At the DFT (r2SCAN) level, Sr₃Al₁₁ in C2/m shows a lattice constant a of 13.94 Å, a lattice constant b of 10.29 Å and a lattice constant c of 4.489 Å.